r²SCAN+rVV10 gives orthorhombic BeHCl (space group Cmc21) a density of 1.78 g/cm³, an energy above competing phases of 0 meV/atom and a cohesive energy of 3.41 eV/atom.
r2SCAN meta-GGA gives BaSrGa4 (space group P6/mmm) a density of 5.12 g/cm³, an energy above competing phases of 2 meV/atom, a cohesive energy of 3.12 eV/atom and a states at Fermi level of 0.50 per eV per atom.
r2SCAN meta-GGA predicts that orthorhombic Ti2NbSn (space group Cmcm) has a density of 7.09 g/cm³, an energy above competing phases of -51 meV/atom, a cohesive energy of 5.12 eV/atom and a states at Fermi level of 0.87 per eV per atom.
r²SCAN+rVV10 predicts that Cs3SbS3 (space group P213) has a density of 3.84 g/cm³, an energy above competing phases of -85 meV/atom and a cohesive energy of 3.23 eV/atom.
r2SCAN meta-GGA predicts that rhombohedral Zn3GaAlO6 (space group R3m) has a density of 5.48 g/cm³, an energy above competing phases of 74 meV/atom and a cohesive energy of 4.62 eV/atom.
r²SCAN+rVV10 predicts that tetragonal Cd4BeS5 (space group I-4) has a density of 4.60 g/cm³, an energy above competing phases of 21 meV/atom and a cohesive energy of 3.31 eV/atom.
r2SCAN meta-GGA gives cubic Ta5Re3 (space group Im-3m) a density of 18.39 g/cm³, an energy above competing phases of 44 meV/atom, a cohesive energy of 8.20 eV/atom and a states at Fermi level of 0.30 per eV per atom.
r2SCAN meta-GGA predicts that NbWNi6 (space group P4/mmm) has a density of 11.06 g/cm³, an energy above competing phases of 19 meV/atom, a cohesive energy of 5.43 eV/atom and a states at Fermi level of 0.48 per eV per atom.
r2SCAN meta-GGA gives TmNiGe (space group Pnma) a density of 9.86 g/cm³, an energy above competing phases of -50 meV/atom and a states at Fermi level of 0.49 per eV per atom.
r²SCAN+U predicts that monoclinic Mg3Mo2O7 (space group Cc) has a density of 4.83 g/cm³ and an energy above competing phases of 86 meV/atom.
r2SCAN meta-GGA predicts that orthorhombic Mg3MoN4 (space group Pmn21) has a density of 3.66 g/cm³, an energy above competing phases of -79 meV/atom and a cohesive energy of 4.74 eV/atom.
r2SCAN meta-GGA gives KTbSe4 (space group P4/nbm) a density of 5.25 g/cm³ and an energy above competing phases of 10 meV/atom.
r2SCAN meta-GGA gives wolframite-type MgWO4 a density of 6.89 g/cm³, an energy above competing phases of -99 meV/atom and a cohesive energy of 6.16 eV/atom. In the lab, it shows a density of 6.89 g/cm³.
r2SCAN meta-GGA predicts that Gd4Ga2O9 (space group P21/c) has a density of 6.98 g/cm³, an energy above competing phases of 27 meV/atom and a cohesive energy of 6.35 eV/atom.
r2SCAN meta-GGA predicts that orthorhombic Mg6Ag5Tl (space group Cmmm) has a density of 6.54 g/cm³, an energy above competing phases of 14 meV/atom, a cohesive energy of 2.40 eV/atom and a states at Fermi level of 0.26 per eV per atom.
r2SCAN meta-GGA gives monoclinic Hf8ON2 (space group C2/m) a density of 13.28 g/cm³, an energy above competing phases of 31 meV/atom, a cohesive energy of 7.02 eV/atom and a states at Fermi level of 0.43 per eV per atom.